| Crystal | Symmetry | System | Theory | Remark | Maximum zone-center phonon frequency (no LO-TO splitting) [cm⁻¹] |
|---|---|---|---|---|---|
| AgCd₂InS₄ | No. 121 | P = 3 GPa | PBE0 | without LO-TO splitting | 336 |
| BaPd₂Ga | No. 166 | - | DFT (PBEsol) | without LO-TO splitting | 202 |